First-principles data

TaPd₁₂Sn₃ (P4/mmm, No. 123) | DFT (r2SCAN) | permittivity at 633 nm (ε1) -4.7 | permittivity at 633 nm (ε2) 37
BaCoZnP (P4/nmm) | r²SCAN+rVV10 | permittivity at 633 nm (ε1) -5.9 | permittivity at 633 nm (ε2) 8.9
Sc₂Ru₃Ir (P6₃/mmc, No. 194) | DFT (r2SCAN) | permittivity at 633 nm (ε1) -7.8 | permittivity at 633 nm (ε2) 39
Ba₂₁Al₄₀ (P31m, No. 157) | DFT (r2SCAN) | permittivity at 633 nm (ε1) 1.2 | permittivity at 633 nm (ε2) 22
V3ZnN (Cmcm) | DFT (r2SCAN) | permittivity at 633 nm (ε1) 1.4 | permittivity at 633 nm (ε2) 25
Ni4GeP (Pnma) | DFT (r2SCAN) | permittivity at 633 nm (ε1) -1.7 | permittivity at 633 nm (ε2) 22
CaZr₄Zn₅ (P4/mmm, No. 123) | DFT (r2SCAN) | permittivity at 633 nm (ε1) 4.1 | permittivity at 633 nm (ε2) 23
PdCuAu₄ (C2/m, No. 12) | DFT (r2SCAN) | permittivity at 633 nm (ε1) -10 | permittivity at 633 nm (ε2) 12
TiNi₂Ru (P4/mmm, No. 123) | DFT (r2SCAN) | permittivity at 633 nm (ε1) 4.7 | permittivity at 633 nm (ε2) 47
Ta₄Mo₃Pt (Pmmm, No. 47) | DFT (r2SCAN) | permittivity at 633 nm (ε1) -1.7 | permittivity at 633 nm (ε2) 37
MgZr6N (P-1) | DFT (r2SCAN) | permittivity at 633 nm (ε1) -2.3 | permittivity at 633 nm (ε2) 20
Ca₃Zn₄Si₄ (Immm, No. 71) | DFT (r2SCAN) | permittivity at 633 nm (ε1) 19 | permittivity at 633 nm (ε2) 25
CoNiCu (P4/nmm, No. 129) | DFT (r2SCAN) | permittivity at 633 nm (ε1) -12 | permittivity at 633 nm (ε2) 21
Y₂MgZrO (P4/mmm, No. 123) | DFT (r2SCAN) | permittivity at 633 nm (ε1) 2.3 | permittivity at 633 nm (ε2) 16
Zr₄Ir₃ (R3̄m, No. 166) | DFT (r2SCAN) | permittivity at 633 nm (ε1) 1.2 | permittivity at 633 nm (ε2) 19
Ca3Cu8Ga (R3m) | DFT (r2SCAN) | permittivity at 633 nm (ε1) -9.5 | permittivity at 633 nm (ε2) 15
SrAg₂Sn₂ (I4/mmm, No. 139) | DFT (r2SCAN) | permittivity at 633 nm (ε1) -12 | permittivity at 633 nm (ε2) 6.1
Ba₃PtAu (Cmmm, No. 65) | DFT (r2SCAN) | permittivity at 633 nm (ε1) -3.7 | permittivity at 633 nm (ε2) 7.1
RhPd₂PtGa₂ (Pmc2₁, No. 26) | DFT (r2SCAN) | permittivity at 633 nm (ε1) -8.5 | permittivity at 633 nm (ε2) 24
Ba₂AuZn₆Ga (C2/m, No. 12) | DFT (r2SCAN) | permittivity at 633 nm (ε1) -6.5 | permittivity at 633 nm (ε2) 22
Mg₅PdAl (P4/mmm, No. 123) | DFT (r2SCAN) | permittivity at 633 nm (ε1) -21 | permittivity at 633 nm (ε2) 23
CaMgGa₂ (P4/mmm, No. 123) | DFT (r2SCAN) | permittivity at 633 nm (ε1) -18 | permittivity at 633 nm (ε2) 12
Mg₄Ir₂AlSi (P6̄m2, No. 187) | DFT (r2SCAN) | permittivity at 633 nm (ε1) 3.5 | permittivity at 633 nm (ε2) 11
Ta₂FePd (P4/mmm, No. 123) | DFT (r2SCAN) | permittivity at 633 nm (ε1) -5.2 | permittivity at 633 nm (ε2) 18
KYCuSe3 (P21/m) | r²SCAN+rVV10 | permittivity at 633 nm (ε1) 4.0 | permittivity at 633 nm (ε2) 1.8
Sc₂Ni₃B₆ (Cmmm, No. 65) | DFT (r2SCAN) | permittivity at 633 nm (ε1) -2.9 | permittivity at 633 nm (ε2) 19
Nb₆PdPt (Pm3̄, No. 200) | DFT (r2SCAN) | permittivity at 633 nm (ε1) -6.0 | permittivity at 633 nm (ε2) 35
CaYRhPt (P4mm, No. 99) | DFT (r2SCAN) | permittivity at 633 nm (ε1) -11 | permittivity at 633 nm (ε2) 12
Nd₅Co₂₁B₄ (P6/mmm, No. 191) | DFT (r2SCAN) | permittivity at 633 nm (ε1) -3.7 | permittivity at 633 nm (ε2) 23
MgRh₂PdB (P4/mmm, No. 123) | DFT (r2SCAN) | permittivity at 633 nm (ε1) -1.9 | permittivity at 633 nm (ε2) 25
Ca2Pt2Zn15 (R-3m) | DFT (r2SCAN) | permittivity at 633 nm (ε1) -16 | permittivity at 633 nm (ε2) 16
VWMo (C2/m) | DFT (r2SCAN) | permittivity at 633 nm (ε1) -0.31 | permittivity at 633 nm (ε2) 26